Simulation summary

transition-state theory on RPBE with PBEsol's prefactor gives a single iridium adatom at an A-type step, with its square microfacet, on Ru(0001) (remark: the same calculation in r2SCAN+rVV10 missed its lab check on barriers) a rate per path of descending the step by a hop (25 °C) of 0.048 s⁻¹, a rate per path of descending the step by a hop (100 °C) of 27 s⁻¹, a rate per path of descending the step by a hop (250 °C) of 38000 s⁻¹ and a rate per path of descending the step by a hop (400 °C) of 2.1e+06 s⁻¹.

transition-state theory on PBEsol with r2SCAN+rVV10's prefactor gives one adsorbed Ir atom at a B-type step (triangular microfacet) of Ir(111) with an alternating Ir–Ta step edge (remark: the same calculation in r2SCAN+rVV10 missed its lab check on barriers; the added element's arrangement is assumed) a rate per path of descending the step by a hop (25 °C) of 11000 s⁻¹, a rate per path of descending the step by a hop (100 °C) of 510000 s⁻¹, a rate per path of descending the step by a hop (250 °C) of 3.9e+07 s⁻¹ and a rate per path of descending the step by a hop (400 °C) of 4.4e+08 s⁻¹.

transition-state theory on PBEsol with r2SCAN+rVV10's prefactor predicts that a single Al adatom at a B step (with a triangular microfacet) of Al(111) (remark: the same calculation in r2SCAN+rVV10 missed its lab check on barriers; only a scale, as the barrier is under 3 kT) has a rate per path of descending the step by a hop (400 °C) of 1.2e+11 s⁻¹.

transition-state theory on PBEsol gives an individual Ru adatom at the Pt(111) B-step with triangular microfacets (remark: the same calculation in r2SCAN+rVV10 missed its lab check on barriers) a rate per path of descending the step by a hop (25 °C) of 4.7 s⁻¹, a rate per path of descending the step by a hop (100 °C) of 1100 s⁻¹, a rate per path of descending the step by a hop (250 °C) of 570000 s⁻¹ and a rate per path of descending the step by a hop (400 °C) of 1.8e+07 s⁻¹.

transition-state theory on PBEsol gives a single Rh adatom at an Ni-substituted A-type step of Rh(111), with every second edge atom replaced by Ni (remark: the same calculation in r2SCAN+rVV10 missed its lab check on barriers; the added element's arrangement is assumed) a rate per path of descending the step by a hop (25 °C) of 1.4 s⁻¹, a rate per path of descending the step by a hop (100 °C) of 380 s⁻¹, a rate per path of descending the step by a hop (250 °C) of 230000 s⁻¹ and a rate per path of descending the step by a hop (400 °C) of 7.9e+06 s⁻¹.

transition-state theory on r2SCAN+rVV10 gives Ag/Ag(111), single adatom at a B-type step (remark: this method missed its lab check on barriers) a rate per path of descending the step by a hop (25 °C) of 340000 s⁻¹, a rate per path of descending the step by a hop (100 °C) of 7.3e+06 s⁻¹, a rate per path of descending the step by a hop (250 °C) of 2.4e+08 s⁻¹ and a rate per path of descending the step by a hop (400 °C) of 1.6e+09 s⁻¹.

transition-state theory on PBEsol with r2SCAN+rVV10's prefactor predicts that a single Au adatom at a close-packed step of Mo(110) (remark: the same calculation in r2SCAN+rVV10 missed its lab check on barriers) has a rate per path of descending the step by a hop (25 °C) of 1.7e+06 s⁻¹, a rate per path of descending the step by a hop (100 °C) of 2.4e+07 s⁻¹, a rate per path of descending the step by a hop (250 °C) of 4.9e+08 s⁻¹ and a rate per path of descending the step by a hop (400 °C) of 2.6e+09 s⁻¹.

transition-state theory on PBEsol with r2SCAN+rVV10's prefactor predicts that Au adatom at a close-packed Cu(100) step (remark: the same calculation in r2SCAN+rVV10 missed its lab check on barriers) has a rate per path of descending the step by a hop (25 °C) of 0.023 s⁻¹, a rate per path of descending the step by a hop (100 °C) of 14 s⁻¹, a rate per path of descending the step by a hop (250 °C) of 23000 s⁻¹ and a rate per path of descending the step by a hop (400 °C) of 1.3e+06 s⁻¹.

transition-state theory on r2SCAN+rVV10 gives one adsorbed Re atom at an A-type step (square, {100}-like step face) on Re(0001) (remark: this method missed its lab check on barriers) a rate per path of descending the step by a hop (25 °C) of 1.7e-12 s⁻¹, a rate per path of descending the step by a hop (100 °C) of 1.3e-07 s⁻¹, a rate per path of descending the step by a hop (250 °C) of 0.048 s⁻¹ and a rate per path of descending the step by a hop (400 °C) of 59 s⁻¹.

transition-state theory on r2SCAN+rVV10 with PBEsol's prefactor gives Rh adatom at a close-packed Ta(110) step (remark: this method missed its lab check on barriers; the program warned about an electronic state; the slab's magnetism may be an artefact) a rate per path of descending the step by a hop (25 °C) of 9.4e-16 s⁻¹, a rate per path of descending the step by a hop (100 °C) of 2.8e-10 s⁻¹, a rate per path of descending the step by a hop (250 °C) of 0.00048 s⁻¹ and a rate per path of descending the step by a hop (400 °C) of 1.4 s⁻¹.

transition-state theory on RPBE with PBEsol's prefactor predicts that a single Pd adatom at an A step (with a square microfacet) of Pd(111) (remark: the same calculation in r2SCAN+rVV10 missed its lab check on barriers; the slab's magnetism may be an artefact) has a rate per path of descending the step by a hop (25 °C) of 3600 s⁻¹, a rate per path of descending the step by a hop (100 °C) of 210000 s⁻¹, a rate per path of descending the step by a hop (250 °C) of 2.1e+07 s⁻¹ and a rate per path of descending the step by a hop (400 °C) of 2.7e+08 s⁻¹.